a single Ru adatom on two layers of pseudomorphic Nb on Mo(110) by DFT-PBEsol (remark: the same calculation in r2SCAN+rVV10 missed its lab check on metal adatoms; the added element's arrangement is assumed) => adatom adsorption energy, E_ads = E(slab+atom) − E(slab) − E(atom) -6.832 eV
a single Rh adatom on W(110) by RPBE (remark: the same calculation in r2SCAN+rVV10 missed its lab check on metal adatoms) => adatom adsorption energy, E_ads = E(slab+atom) − E(slab) − E(atom) -5.835 eV
a single Mo adatom on Ru(0001) with W in a quarter of its top layer by r²SCAN+rVV10 (remark: this method missed its lab check on metal adatoms; the added element's arrangement is assumed) => adatom adsorption energy, E_ads = E(slab+atom) − E(slab) − E(atom) -5.209 eV
isolated Cu adatom on Cu(100) with 0.25 ML of Al substituted into the surface layer by r²SCAN+rVV10 (remark: this method missed its lab check on metal adatoms; the added element's arrangement is assumed) => adatom adsorption energy, E_ads = E(slab+atom) − E(slab) − E(atom) -3.445 eV
one adsorbed Au atom on the bare (101̄0) surface of GaN by r²SCAN+rVV10 (remark: this method missed its lab check on metal adatoms) => adatom adsorption energy, E_ads = E(slab+atom) − E(slab) − E(atom) -2.296 eV
lone Si adatom on TiN(111) with a complete NH adlayer where the next N atoms would sit by r²SCAN+rVV10 (remark: not checked against measurements; an idealized termination) => adatom adsorption energy, E_ads = E(slab+atom) − E(slab) − E(atom) -4.435 eV
single S adatom on the Ni(111) surface by r²SCAN+rVV10 (remark: not checked against measurements) => adatom adsorption energy, E_ads = E(slab+atom) − E(slab) − E(atom) -5.492 eV
a single Mo adatom on Rh(111) with a quarter monolayer of O by RPBE (remark: the same calculation in r2SCAN+rVV10 missed its lab check on metal adatoms; a lower site may have been missed; the adatom is metastable, as it's lower once it enters or rearranges the surface; the added element's arrangement is assumed) => adatom adsorption energy, E_ads = E(slab+atom) − E(slab) − E(atom) -3.265 eV
a single Ir adatom on Co(10-10) by r²SCAN+rVV10 (remark: this method missed its lab check on metal adatoms) => adatom adsorption energy, E_ads = E(slab+atom) − E(slab) − E(atom) -6.440 eV
single F adatom on the Ti(0001) surface by RPBE (remark: not checked against measurements) => adatom adsorption energy, E_ads = E(slab+atom) − E(slab) − E(atom) -6.134 eV
Ru adatom on pseudomorphic 2 ML Mo/Ta(110) by RPBE (remark: the same calculation in r2SCAN+rVV10 missed its lab check on metal adatoms; the added element's arrangement is assumed) => adatom adsorption energy, E_ads = E(slab+atom) − E(slab) − E(atom) -5.512 eV
one adsorbed Co atom on the bare (110) surface of RuAl by r²SCAN+rVV10 (remark: this method missed its lab check on metal adatoms; the program warned about an electronic state; the slab's magnetism may be an artefact) => adatom adsorption energy, E_ads = E(slab+atom) − E(slab) − E(atom) -4.004 eV
single Ir adatom on a pseudomorphic Rh monolayer on Ir(111) by r²SCAN+rVV10 (remark: this method missed its lab check on metal adatoms; the program warned about an electronic state; the added element's arrangement is assumed) => adatom adsorption energy, E_ads = E(slab+atom) − E(slab) − E(atom) -5.173 eV